Computed values

| Compound | Symmetry | Theory | Remark | Formation energy [eV per atom] |
|---|---|---|---|---|
| Mo2PtNi | P2/m | optB88-vdW | - | 0.01 |
| CdIn₂Se₄ | Ama2 | PBE+D3(BJ) | doubtful: it includes the strain energy of another functional's geometry | -0.51 |
| Sn₂Ta₄C₃Ge₃ | P3m1 | PBEsol | doubtful: it includes the strain energy of another functional's geometry | 0.50 |
| Ti₄MoCAs₄ | P3m1 | PBEsol | - | -0.58 |